GeSi₄Sn₅ (Cm, No. 8) | HSE06 (remark: doubtful: it includes the strain energy of another functional's geometry) | E_mix (ref. SnGe and SnSi, both Cm): 7.033 meV per atom
Ge₂Si₃Sn₅ (Cm, No. 8) | mBEEF (remark: doubtful: it includes the strain energy of another functional's geometry) | E_mix (ref. SnGe and SnSi, both Cm): 9.690 meV per atom